Computed values

| compound | system | method | remark | isotropic HFCC of ²⁹Si [MHz] | silicon-29 dipolar hyperfine coupling constant (A∥ − A_iso)/2 [MHz] |
|---|---|---|---|---|---|
| diamond cubic Si | (Zn(Si) + Zn(Si)) complex, charge 0, spin 1, about D3d symmetry, nucleus: Si with 3 Si at 2.34 to 2.36 Å and 1 Zn at 2.38 Å, with the most spin, mean of 6 alike | r2SCAN on HSE06 geometries | the ground state is unsure; probably depends on the cell's size; the isotropic part lacks core polarization | -17.1 | -6.66 |